Formula  Space group  Case  Theory  Remark  Result
cubic SnNiGe  #216  -  LAK  -  density of states within about 0.2 eV of the Fermi level 0.361 states/eV per atom; mean Fermi velocity 8.168 10⁵ m/s
cubic In4PdNi3  #229  -  HSE06  doubtful  density of states within about 0.2 eV of the Fermi level 0.341 states/eV per atom
tetragonal Nb4Ta3Sc  #123  -  WC  -  density of states within about 0.2 eV of the Fermi level 1.522 states/eV per atom
FeGa2Si  P63/mmc  -3.6% biaxial strain in the (0001) plane, other dimensions held  r2SCAN  -  density of states within about 0.2 eV of the Fermi level 0.347 states/eV per atom; energy relative to the unstrained cell 50.84 meV/atom; mean in-plane stress, positive in tension -18.62 GPa
hexagonal GaInHf4N2  #187  -  PBEsol  -  density of states within about 0.2 eV of the Fermi level 0.304 states/eV per atom; shear modulus (Hill average) 102.6 GPa; Young's modulus (Hill average) 254.8 GPa; elastic constant C11 299.6 GPa; elastic constant C12 87.16 GPa; elastic constant C13 110.5 GPa
ZrAu6Al  P4/mmm  -  WC  -  density of states within about 0.2 eV of the Fermi level 0.596 states/eV per atom
trigonal SnNiAuIn  #156  -  SCAN+rVV10  -  density of states within about 0.2 eV of the Fermi level 0.443 states/eV per atom; mean Fermi velocity 8.403 10⁵ m/s
monoclinic GaFe5  #12  uniaxial strain ∥ [010]: +2.4%  optB88-vdW  -  density of states within about 0.2 eV of the Fermi level 0.594 states/eV per atom; spin polarisation near the Fermi level 3.37 %; largest spin moment on one atom 2.305 μB